## zinc-blende Ge0.5Si0.5, Ir-on-Si substitution, ordered model, charge +1, no free-carrier scattering
r2SCAN + T-matrix and Boltzmann transport results
remark: this method missed its lab check on dopants that give free carriers; the real, disordered material conducts heat much less well
κ_lat(300 K) at a defect concentration of 1×10¹⁷ cm⁻³: 126 W/m·K
lattice thermal conductivity κL (300 K, 1e18 defects/cm³): 115 W/m·K
lattice heat conductivity for 1 × 10¹⁹ defects per cubic centimeter at 300 K: 82.0 W/m·K
κL at 300 K with 1 × 10²⁰ defects/cm³: 38.7 W/m·K
kL (300 K, defect conc. 1e21 cm⁻³): 12.5 W/m·K

## 4H-silicon carbide (P63mc), W-on-Si substitution, 4H polytype, quasi-cubic (k) Si site, charge +1, 1 unpaired electron, no free-carrier scattering, averaged over directions
r2SCAN + T-matrix and Boltzmann transport results
remark: this method missed its lab check on dopants that give free carriers; the defect's scattering is probably a little low; leaves out scattering by the defect's spin or reorientation; rough, as its electronic state depends on the k-points
κ_lat(300 K) at a defect concentration of 1×10¹⁷ cm⁻³: 422 W/m·K
lattice thermal conductivity κL (300 K, 1e18 defects/cm³): 383 W/m·K
lattice heat conductivity for 1 × 10¹⁹ defects per cubic centimeter at 300 K: 272 W/m·K
κL at 300 K with 1 × 10²⁰ defects/cm³: 120 W/m·K

## beta-gallium(III) oxide, Bi-on-Ga substitution, octahedral Ga site, neutral, averaged over directions
PBEsol (partly with r2SCAN force constants) + T-matrix and Boltzmann transport results
remark: the same calculation in r2SCAN missed its lab check
κ_lat(300 K) at a defect concentration of 1×10¹⁷ cm⁻³: 16.9 W/m·K
lattice thermal conductivity κL (300 K, 1e18 defects/cm³): 16.8 W/m·K
lattice heat conductivity for 1 × 10¹⁹ defects per cubic centimeter at 300 K: 15.6 W/m·K
κL at 300 K with 1 × 10²⁰ defects/cm³: 11.0 W/m·K
kL (300 K, defect conc. 1e21 cm⁻³): 5.01 W/m·K

## rutile stannic oxide, As-on-O substitution, charge +5, As relaxed off the site, like an interstitial beside a vacancy, no free-carrier scattering, 1e20 defects/cm³, averaged over directions
r2SCAN + T-matrix and Boltzmann transport results
remark: this method missed its lab check on dopants that give free carriers; the defect's scattering is probably a little low; its structure depends on the supercell's size
lattice thermal conductivity κL at 300 K including only the force-constant perturbation of the defect: 20.2 W/m·K

## ZnTe (F-43m), P on Zn's site, charge +1, no free-carrier scattering
r2SCAN + T-matrix and Boltzmann transport results
remark: this method missed its lab check on dopants that give free carriers; the defect's scattering is probably a little low
κ_lat(300 K) at a defect concentration of 1×10¹⁷ cm⁻³: 18.0 W/m·K
lattice thermal conductivity κL (300 K, 1e18 defects/cm³): 17.1 W/m·K
lattice heat conductivity for 1 × 10¹⁹ defects per cubic centimeter at 300 K: 13.3 W/m·K
κL at 300 K with 1 × 10²⁰ defects/cm³: 7.41 W/m·K
kL (300 K, defect conc. 1e21 cm⁻³): 2.73 W/m·K

## c-boron nitride, W interstitial defect, neutral, 1e20 defects/cm³
HSE06 (partly with r2SCAN force constants) + T-matrix and Boltzmann transport results
remark: the same calculation in r2SCAN missed its lab check; from a small supercell, whose images affect the defect strongly
lattice thermal conductivity at 300 K with defect scattering from force-constant changes only (defect mass neglected): 238 W/m·K

## diamond (carbon), substitutional Gd dopant, neutral, 1 unpaired electron, 1e20 defects/cm³
r2SCAN + T-matrix and Boltzmann transport results
remark: this method missed its lab check; leaves out scattering by the defect's spin or reorientation; the force constants are rough; its structure depends on the supercell's size
phonon thermal conductivity at 300 K with mean free paths limited to 20 nm by boundary scattering: 57.4 W/m·K
phonon thermal conductivity at 300 K with mean free paths limited to 100 nm by boundary scattering: 139 W/m·K
phonon thermal conductivity at 300 K with mean free paths limited to 1000 nm by boundary scattering: 229 W/m·K

## gallium(III) nitride, Ni-on-Ga substitution, charge -1, 2 unpaired electrons, no free-carrier scattering, 1e20 defects/cm³
PBEsol (partly with r2SCAN force constants) + T-matrix and Boltzmann transport results
remark: the same calculation in r2SCAN missed its lab check on dopants that give free carriers; the defect's scattering is probably a little low; leaves out scattering by the defect's spin or reorientation; from a small supercell, whose images affect the defect strongly; sensitive to a small gap between the defect's levels
κ_lat perpendicular to c at 300 K: 105 W/m·K
c-axis lattice thermal conductivity κL at 300 K: 114 W/m·K

## ZnInGaO4 (R3m), Cr on Zn's site, ordered model, charge +2, 2 unpaired electrons, no free-carrier scattering, 1e20 defects/cm³
r2SCAN + T-matrix and Boltzmann transport results
remark: this method missed its lab check on dopants that give free carriers; the defect's scattering is probably a little low; leaves out scattering by the defect's spin or reorientation; the real, disordered material conducts heat much less well
c-axis lattice thermal conductivity κL at 300 K: 15.2 W/m·K

## aluminum antimonide, Mo-on-Al substitution, charge +1, 2 unpaired electrons, no free-carrier scattering, 1e20 defects/cm³
r2SCAN + T-matrix and Boltzmann transport results
remark: this method missed its lab check on dopants that give free carriers; the defect's scattering is probably a little low; leaves out scattering by the defect's spin or reorientation
lattice thermal conductivity κL at 300 K including only the force-constant perturbation of the defect: 35.5 W/m·K

## baddeleyite-type hafnia, Mn-on-Hf substitution, charge -2, 5 unpaired electrons, no free-carrier scattering, 1e20 defects/cm³, averaged over directions
r2SCAN + T-matrix and Boltzmann transport results
remark: this method missed its lab check on dopants that give free carriers; the defect's scattering is probably a little low; leaves out scattering by the defect's spin or reorientation; the host's anharmonic force constants fit less well than usual
lattice thermal conductivity κL at 300 K including only the force-constant perturbation of the defect: 10.6 W/m·K

## beta-silicon nitride, Ga-on-Si substitution, neutral, 1 unpaired electron, 1e20 defects/cm³
HSE06 (partly with r2SCAN force constants) + T-matrix and Boltzmann transport results
remark: the same calculation in r2SCAN missed its lab check; leaves out scattering by the defect's spin or reorientation; may not be converged in the phonon mesh; this method makes the pure crystal's conductivity far too high
κ_lat perpendicular to c at 300 K: 64.5 W/m·K
c-axis lattice thermal conductivity κL at 300 K: 112 W/m·K

## aluminum nitride, Ni interstitial defect, charge +1, 1 unpaired electron, no free-carrier scattering, 1e20 defects/cm³, averaged over directions
r2SCAN + T-matrix and Boltzmann transport results
remark: this method missed its lab check on dopants that give free carriers; the defect's scattering is probably a little low; leaves out scattering by the defect's spin or reorientation
lattice thermal conductivity at 300 K with defect scattering from force-constant changes only (defect mass neglected): 120 W/m·K

## sapphire (aluminum oxide), Fe interstitial defect, charge +3, 1 unpaired electron, no free-carrier scattering, 1e20 defects/cm³
r2SCAN + T-matrix and Boltzmann transport results
remark: this method missed its lab check on dopants that give free carriers; the defect's scattering is probably a little low; leaves out scattering by the defect's spin or reorientation
κ_lat perpendicular to c at 300 K: 28.2 W/m·K
c-axis lattice thermal conductivity κL at 300 K: 29.2 W/m·K